DFT results

Q: What does HISS give for a regular Si atom (as a self-trapping site) near the interface of monoclinic HfO2(001) on amorphous SiO2 (0.6 Å into the amorphous SiO2 from interface 1, at a site bonded to 4 O) (remark: one site in one model; a metastable level in HSE06; includes a wider rearrangement of the stack; the carrier is trapped on other atoms nearby; the same calculation in HSE06 missed its lab check)?
A: The E(-1/-2) − E_v, m-HfO₂ is 5.50 eV.